DFT results

Q: What does PBEsol, from the optical spectrum give for Mg2 Ni1 Pd1 [#225] (wavelength: 633, thickness: 10)?
A: The free-carrier plasma energy is 6.62 eV.

Q: What does r²SCAN give for Be1 F4 Na2 [#70]?
A: The calculated VBM–CBM gap is 7.6 eV.